First-principles data

* In2YSe4 (R-3m): r2SCAN+rVV10 ΔH_f -1.1 eV atom⁻¹
* Ba3O2Br (P21/m): r2SCAN net magnetic moment μ 0.0 Bohr magnetons per atom
* Pt2SrAs2 (101) surface (P21/c): r2SCAN+rVV10 electron work function 4.1 eV
* NaCs2SbBr6 (Fm-3m): r2SCAN+rVV10 energy of the next band above the CBM at the same k-point, relative to the CBM 1.22 eV, minimum splitting between the top two valence bands near the VBM 0.74 eV, lowest hole effective mass in any crystal direction 1.92 m0, hole effective mass in the heaviest direction 1.92 m0, energy separation between the VBM and the opposite-spin valence band edge 0.00 eV, splitting between the top two valence bands at the VBM 1.10 eV
* Rb2Sc4O7 (P-31m): r2SCAN density 4.05 g/cm³, E_hull (compound itself excluded from the hull) 31 meV/atom, energy of cohesion 6.16 eV atom⁻¹
* BeAg2GeS4 (I-4): HSE06 theoretical smallest direct band-gap energy E_g,dir 2.66 eV
* Zn2SiO4 (I-42d): DD-r2SCANH with spin-orbit coupling theoretical E_gap 6.5 eV [observed: Zn2SiO4 (willemite, R-3): band gap 5.4 eV]
* GaNa6Ge2 (C2/m): r2SCAN+rVV10 net magnetic moment μ 0.0 Bohr magnetons per atom
* Cd2Mg2Te3Se (101) surface (C2): r2SCAN+rVV10 VBM depth below vacuum 5.9 eV
* La2CaO4 (Cmce): HSE06 ΔH_f -3.2 eV atom⁻¹
* Li2Co3O6 (Cc): Boltzmann equation in r2SCAN+U+rVV10 (remark: without scattering by spins) smallest principal value of the lattice thermal conductivity tensor at 300 K from the Boltzmann transport equation with r²SCAN+U 3.25 W/(m K), ratio of κ_ph along the most conductive direction to that along the least conductive (300 K, Boltzmann equation, r²SCAN+U) 5.65, average lattice thermal conductivity at 300 K (dispersion-corrected r2SCAN+U) 13.2 W/(m K)
* AlPu2Si2 (Immm): r2SCAN density 9.21 g/cm³, E_hull (compound itself excluded from the hull) 43 meV/atom, energy of cohesion 4.44 eV atom⁻¹, total density of states (TDOS) at E_F 0.77 per eV per atom
* NbV2O7 (Pa-3): r2SCAN (remark: the magnetic order is undecided) net magnetic moment μ 0.1 Bohr magnetons per atom
* zirconium tin carbide MAX phase: r2SCAN density 7.19 g/cm³, E_hull (compound itself excluded from the hull) -17 meV/atom, energy of cohesion 6.44 eV atom⁻¹, total density of states (TDOS) at E_F 0.39 per eV per atom [observed: density 7.16 g/cm³]
* sigma-Ta2Al (P42/mnm), (110) surface: r2SCAN E_surf 2.5 J/m^2
* MoV6 (41-50) surface (R-3): r2SCAN E_surf 2.9 J/m^2
* Zn2AsI (I-42d): r2SCAN net magnetic moment μ 0.0 Bohr magnetons per atom
* Bi3HgLi4 (111) surface (P4/mmm): r2SCAN+rVV10 electron work function 3.7 eV
* In3PtSr2 (Cm): phonons alone in PBEsol, at 300 K electron mean free path λ (300 K) 9.7 nm
* VHgLiO4 (111) surface (Cmcm): r2SCAN+rVV10 E_surf 0.5 J/m^2
* AlCdCuTe3 (C2221): r2SCAN net magnetic moment μ 0.0 Bohr magnetons per atom
* AlGaCu2Te4 (I-4), gap: HSE06, wavelength: 1550, thickness: 500: r2SCAN with independent particles and HSE06's gap, at long wavelengths static refractive index in the independent-particle approximation 2.97, Δn(ω→0) in the IPA 0.011
* ScAs3S6 (R-3): DEVSIM, from AMSET on HSE06's bands NMOS drive current 271 μA/μm
* monoclinic gadolinium tungstate, temperature: 300: r2SCAN (remark: without scattering by spins) phonon thermal conductivity κ_ph in the direction where it is highest, from the Boltzmann equation with r2SCAN at 300 K 2.06 W/(m K), isotope-pure κ_ph at T = 300 K, averaged over directions (BTE, r2SCAN) 1.92 W/(m K), lattice thermal conductivity along the a axis at 300 K from the Boltzmann transport equation with r2SCAN 2.01 W/(m K), κ_ph(300 K) parallel to b from the Peierls–Boltzmann equation at the r²SCAN level 1.91 W/(m K), κ_ph ∥ c (300 K, BTE, r2SCAN) 1.79 W/(m K)
* double perovskite ScCa2SbO6: MPB, on r2SCAN with the gap of HSE06 shortest anomalous-dispersion wavelength λ_min of a waveguide 578 nm
* Pt3Mo (021) surface (Pmmn): r2SCAN E_surf 2.1 J/m^2
* Sc2Zr3N4 (C2/m): r2SCAN density 5.87 g/cm³, E_hull (compound itself excluded from the hull) 57 meV/atom, energy of cohesion 6.75 eV atom⁻¹, total density of states (TDOS) at E_F 0.36 per eV per atom
* Th3RhTe2 (C2/m): r2SCAN+rVV10 incompressibility 72 GPa
* zinc-blende InSb (F-43m): r2SCAN incompressibility 43 GPa [observed: bulk modulus 47 GPa (zincblende)]
* CaLiN (Pnma): strained cells' stresses (r2SCAN) longitudinal elastic constant supplied to AMSET 133 GPa
* inverse spinel NiFe2O4 (Imma), (110) surface: r2SCAN (remark: may be polar) E_surf 1.5 J/m^2
* AlMg2AgTe4 (I-42m): r2SCANh (remark: without LO-TO splitting) ω_max(Γ) 311 cm-1